Calculated properties

Crystal & Case & Functional & Remark & Initial-state oxygen 1s core-electron binding energy minus its mean value in the film without defects [eV] & Initial-state O 1s core-level binding energy shift relative to the same atom in the defect-free structure [eV] \\
\hline
a-InGaZnO4 (low density, 4.75 g/cc) & O atom (bonded to 1 In, 1 Ga and 1 Zn; 3.28 Å from the defect) at interstitial H (charge -1; as H on metal; nearest metals In at 1.7 Å, In at 3.0 Å, Ga at 3.2 Å, In at 3.3 Å and Zn at 3.6 Å) & r²SCAN & not checked against measurements; a learned potential made the glass; usually not the lowest form at this charge; without the cell's charged background, about 0.2 eV higher per unit of positive charge; with the core hole its sign may differ & 0.00 & -0.39 \\